First-principles data

When the neutral point defect Si_Pd (5-fold site) in tetragonal Sr2Pd3AlSi4 [P-4m2, no. 115] (30 atoms per supercell) is calculated with r2SCAN+SOC, the density of states N(E) averaged over approximately E_F ± 0.4 eV is 0.323 states/eV per atom. We ran r²SCAN on the (001) facet of orthorhombic CaNbO3 [Pnma, no. 62] (5.5 Å slab) and found that its electron work function is 2.54 eV. We ran r²SCAN on monoclinic Tl2HgSnS4 [C2, no. 5] and found that its calculated E_g is 1.76 eV. We ran rev-vdW-DF2 on Cr substituting for Mo in MoWS2Te2 [P-6m2] (1 in 4) and found that its a-axis lattice constant is 3.327 angstrom, its unit-cell edge length c is 13.27 angstrom, its ⟨d_NN⟩ (dopant site, 6-fold coordination) is 2.631 angstrom and its relative change in volume per atom is -0.768 %. When Si substituting for As in NiAs-type AlAs [P63/mmc] (1 in 36) is calculated with rVV10, the density of states N(E) averaged over approximately E_F ± 0.4 eV is 0.259 states/eV per atom. We ran SevenNet-0 (machine-learned potential) on a neutral S-on-Se antisite (site 3 of 3) in Cd6S2Se3Te [Pm] (24-atom cell, from the pure elements) and found that its E_form is 0.02 eV. We ran GGA-PBEsol on the (11-20) facet of rhombohedral Ba2PI [R-3m, no. 166] (7.0 Å slab) and found that its calculated direct gap E_g,dir is 0.761 eV. We ran HSE on the point defect Sr_Cd in stannite-type Cu2CdSnTe4 (1/4 substitution) and found that its calculated widest DOS gap near the Fermi level E_F is 0.792 eV and its calculated occupied-unoccupied gap is 0.792 eV. We ran SOGGA on the (101) facet of tetragonal Pd5Cu4 [I4/mmm, no. 139] (13.4 Å slab) (remark: doubtful: it includes the strain energy of another functional's geometry) and found that its E_surf is 1.99 J/m^2. When the neutral point defect H_i in tetragonal Fe4Pt3Pd [P4/mmm, no. 123] (32-atom simulation cell, with respect to the elemental phases) is calculated with MS-PBEl (remark: doubtful: it includes the strain energy of another functional's geometry), the E_form is 0.30 eV. When the point defect As_Se (site 3 of 4) in orthorhombic Ti2WMoSe8 [Imm2, no. 44] (1/16 substitution) is calculated with optB88-vdW (remark: doubtful: it includes the strain energy of another functional's geometry), the substitution energy is 1.77 eV. We ran PET-MAD-S 1.6 (machine-learned potential) on the (010) facet of orthorhombic FrLi2As [Pmmn, no. 59] (17.6 Å slab) and found that its E_surf is 0.39 J/m^2.